DFT results

When a neutral Si vacancy in Ti8PdSi2Sb4 (space group C2) (30-atom cell) is calculated with r2SCAN meta-GGA, the density of states within about 0.4 eV of the Fermi level is 0.927 states/eV per atom. We ran DFT (PBEsol) on tetragonal Pb1 Pd4 Sc4 Sn1 (space group P4/m) and found that its density of states within about 0.4 eV of the Fermi level is 0.515 states/eV per atom, its shear modulus (Hill average) is 37.47 GPa, its Young's modulus (Hill average) is 101.0 GPa, its highest zone-centre vibration of the computed cell is 239.1 cm⁻¹, its energy of mixing from Sc2Pd2Sn and Sc2Pd2Pb in the P4/mbm structure is -0.682 meV/atom and its Poisson's ratio (Hill average) is 0.347.